Task: estimate the DFT-HSE06 result for a F vacancy in B₆F₂Li₂O₉ (Cc, no. 9) (Wyckoff position 4a (0.27, 0.36, 0.15)) (remark: further charges may be stable).
Answer: (+1/0) CTL above the VBM 6.05 eV, (+1/0) CTL below the CBM 2.07 eV, (0/−1) CTL above the VBM 7.18 eV and (0/−1) CTL below the CBM 0.94 eV

Q: What does DD-RSH-CAM give for a Si dopant on a Ga site in GaInN₂ (Pmc2₁, no. 26)?
A: The (+1/0) CTL above the VBM is 1.71 eV and the (+1/0) CTL below the CBM is 0.01 eV.